First-principles data

Task: estimate the DFT (PBEsol) result for PdNiSi2 (P4/mmm) (remark: doubtful: it relaxed to a cell whose proportions differ from the given one's by over 8%).
Answer: ΘD (elastic) 218.8 K

Task: estimate the PBEsol+U result for ordered BeHg₀.₅Zn₀.₅Te₂ (P3m1).
Answer: ΘD (elastic) 219.7 K

Task: estimate the DFT (PBEsol) result for LiLuAg (P-62m).
Answer: ΘD (elastic) 168.6 K

Q: What does vdW-DF2 give for Hg1 K2 Se4 Si1 (I4̄2m)?
A: The ΘD (elastic) is 158.1 K.

Task: estimate the DFT (PBEsol) result for CsCdP (P4/nmm).
Answer: ΘD (elastic) 187.7 K

Q: What does DFT (PBEsol) give for Cs1 K1 Na1 Sb1 (P3̄m1)?
A: The ΘD (elastic) is 155.8 K.

Task: estimate the DFT-LDA result for Pb1 S1 Se1 Sn1 (Cm).
Answer: ΘD (elastic) 189.3 K

Q: What does DFT (PBEsol) give for NbMoRh2Pt2Zn2 (C222)?
A: The ΘD (elastic) is 343.5 K.

Task: estimate the DFT (PBEsol) result for Ag1 N2 Pd1 (R3̄m).
Answer: ΘD (elastic) 316.1 K

Task: estimate the DFT (PBEsol) result for Hf2 In1 N1 (R3̄m).
Answer: ΘD (elastic) 342.2 K

Q: What does WC give for Al1 As1 Ga2 P2 (I4̄m2)?
A: The ΘD (elastic) is 408.9 K.

Q: What does DFT-LDA give for Mg1 P2 Pb1 (I4̄2d)?
A: The ΘD (elastic) is 248.8 K.